Calculated properties

LDA run on Hf4ZrTiN4O6 (space group Cm, no. 8) (remark: doubtful: it includes the strain energy of another functional's geometry) finished: energy relative to the composition-weighted average of Hf2TiN2O3 and Hf2ZrN2O3 in their Amm2 forms = 4.398 meV/atom